Simulation summary

Task: estimate the r2SCAN+rVV10 result for a free-standing (100) film of 3 cation layers cut from polar orthorhombic (Pca21) ZrO2 (polar axis c, bare) (remark: not checked against measurements; the film left that phase as it relaxed, and what it became depends on the search).
Answer: effective coordination number in cation layer 1 (counted from the surface, mean of both faces) 4.5 and effective coordination number in cation layer 2 (counted from the surface, mean of both faces) 5.1

Q: What does r2SCAN+rVV10 give for an unsupported 6-cation-layer (010) slab cleaved from ferroelectric o-HfO2 (Pca21) (P ∥ c, 2 × (O → NH) per face, 26 Å² cell) (remark: not checked against measurements)?
A: The effective coordination number in cation layer 1 (counted from the surface, mean of both faces) is 4.9, the effective coordination number in cation layer 2 (counted from the surface, mean of both faces) is 6.4 and the effective coordination number in cation layer 3 (counted from the surface, mean of both faces) is 6.8.

Q: What does r2SCAN+rVV10 give for a (010)-cut slab of θ-Al2O3 (C2/m) with 9 cationic layers and vacuum on both sides (Miller indices referred to a 11.8 × 2.9 × 5.6 Å cell, clean surface) (remark: not checked against measurements)?
A: The effective coordination number in cation layer 1 (counted from the surface, mean of both faces) is 3.7, the effective coordination number in cation layer 2 (counted from the surface, mean of both faces) is 4.3, the effective coordination number in cation layer 3 (counted from the surface, mean of both faces) is 4.8, the effective coordination number in cation layer 4 (counted from the surface, mean of both faces) is 4.9 and the effective coordination number in cation layer 5 (counted from the surface, mean of both faces) is 4.9.

Q: What does r2SCAN+rVV10 give for a free-standing (111) film of 5 cation layers cut from polar orthorhombic (Pca21) Hf0.5Zr0.5O2 (polar axis c, Hf and Zr in alternate planes, 1×2 cell, with 1 × (F⁻ added on the positive face and O replaced by F on the negative face) per 91 Å² cell) (remark: not checked against measurements)?
A: The effective coordination number in cation layer 1 (counted from the polarization's positive face) is 5.7, the effective coordination number in cation layer 2 (counted from the polarization's positive face) is 6.7, the effective coordination number in cation layer 3 (counted from the polarization's positive face) is 6.8, the effective coordination number in cation layer 4 (counted from the polarization's positive face) is 6.7 and the effective coordination number in cation layer 5 (counted from the polarization's positive face) is 5.8.

Q: What does r2SCAN+rVV10 give for free-standing rs-MgO(110) (bulk space group Fm-3m, thickness of 10 cation layers) (2 by 2 cell, top and bottom faces each with 2 × (peroxidic O added) per 50 Å² cell) (remark: not checked against measurements)?
A: The effective coordination number in cation layer 1 (counted from the surface, mean of both faces) is 3.9, the effective coordination number in cation layer 2 (counted from the surface, mean of both faces) is 5.9, the effective coordination number in cation layer 3 (counted from the surface, mean of both faces) is 5.9, the effective coordination number in cation layer 4 (counted from the surface, mean of both faces) is 6.0 and the effective coordination number in cation layer 5 (counted from the surface, mean of both faces) is 6.0.

Task: estimate the r2SCAN+rVV10 result for an isolated TiO2(101) slab of 4 cation layers cleaved from bulk anatase (I41/amd) (2×1 cell, with 2 × (O replaced by 2 F) on each face per 39 Å² cell) (remark: not checked against measurements).
Answer: effective coordination number in cation layer 1 (counted from the surface, mean of both faces) 5.7 and effective coordination number in cation layer 2 (counted from the surface, mean of both faces) 5.9

Q: What does r2SCAN+rVV10 give for a freestanding (0001)-oriented film of wurtzite ZnO (P63mc, 6 cation layers thick) (2×2 supercell, 2 F⁻ adsorbed on the positive surface and as many H⁺ on the negative surface per 36 Å² cell) (remark: not checked against measurements)?
A: The effective coordination number in cation layer 1 (counted from the polarization's positive face) is 4.3, the effective coordination number in cation layer 2 (counted from the polarization's positive face) is 4.0, the effective coordination number in cation layer 3 (counted from the polarization's positive face) is 4.0, the effective coordination number in cation layer 4 (counted from the polarization's positive face) is 4.0, the effective coordination number in cation layer 5 (counted from the polarization's positive face) is 4.0 and the effective coordination number in cation layer 6 (counted from the polarization's positive face) is 3.8.